First-principles data

nickel (Fm-3m, no. 225), solute element Ag at the (111)-oriented free surface, stepped (557) surface, no reconstruction, close-packed A steps, one topmost-layer Ni in the middle of the 12.0 Å wide terrace replaced by Ag every 7.3 Å along the step direction by DFT (PBEsol) => local magnetic moment on Ag 0.0 μB